Computed values

crystal; space group; case; method; remark; result
Ti4P3; I-43d; S substituting for P, substitution level 1/12; mBEEF; -; substitution energy E_sub 0.12 eV
(0001) Fe surface; R-3m; film 3.9 angstroms in thickness; LDA; -; DOS near EF (about ±0.2 eV) 1.969 states/eV per atom
cubic CaSiO3 perovskite; -; Lu substituting for Ca, substitution level 1/8; AM05; doubtful; "total magnetic moment per cell 0.330 μ_B; maximum atom-resolved spin moment 0.021 μ_B"
Mo4S2Se5Te; Pm; neutral Te-on-Mo antisite (next to 2 S, 3 Se and 1 Te), 24-atom cell; LDA; -; theoretical energy separation between the highest filled and lowest empty states 0.000 eV